- Ag diffusing along the (101̄2)[12̄10] STGB of hcp Ru: RPBE (remark: the same calculation in r2SCAN missed its lab check) E_seg relative to the most stable bulk Ru site (negative = bound) -0.62 eV